Simulation summary

AlIrTi in P63/mmc, #194 was studied in DFT-r2SCAN, where its average volume of titanium atoms by Bader partitioning equals 10.0 Å3, its average volume of iridium atoms by Bader partitioning equals 28.2 Å3 and its average volume of aluminum atoms by Bader partitioning equals 6.3 Å3.
Sr7GeN6 in Pbcn was studied in DFT-r2SCAN, where its K/G equals 1.60, its speed of longitudinal sound waves equals 5.03 km/s, its transverse elastic wave velocity v_t equals 2.94 km/s, its average sound velocity equals 3.26 km/s, its characteristic Debye temperature Θ equals 365 K and its minimum lattice thermal conductivity equals 0.86 W/m-K.